Calculated properties

vdW-DF run on hexagonal Mg₂CuAl [P6₃/mmc] finished: average DOS within approximately ±0.2 eV of the Fermi level = 0.260 states/eV per atom
MACE-MPA-0 (machine-learned potential) run on monoclinic NaBaTa₂O₆ [C2/m], substitutional nitrogen impurity at the oxygen site (N(O)) (site 2 of 2), 1 out of 18 finished: substitution energy E_sub = 2.6 eV
r²SCAN run on W3Mo3Cr2N8 [P3m1] finished: heat of formation = -0.4 eV atom⁻¹
vdW-DF run on tetragonal MgHf₄N₅ [I4/m] finished: average DOS within approximately ±0.4 eV of the Fermi level = 0.203 states/eV per atom
r²SCAN run on orthorhombic GeSi₃ [Pmm2], neutral silicon vacancy (V(Si)) (next to 2 Ge and 2 Si), 32-atom supercell, Ge-rich conditions finished: formation energy = 3.5 eV
r2SCAN+SOC run on cubic ZrRhZnIn [F-43m] finished: average DOS within approximately ±0.4 eV of the Fermi level = 0.398 states/eV per atom
AM05 run on trigonal HfNi₃Zn₂ [P-3m1], substitutional indium impurity at the zinc site (In(Zn)) (next to 3 Hf, 8 Ni and 3 Zn), 1 out of 12 finished: average DOS within approximately ±0.4 eV of the Fermi level = 0.597 states/eV per atom
HSE06 run on MgAl₂O₄ spinel [Fd-3m], substitutional molybdenum impurity at the aluminum site (Mo(Al)), 1 out of 16 (remark: doubtful: two programs disagree under PBEsol) finished: largest local magnetic moment (spin contribution) = 1.927 μ_B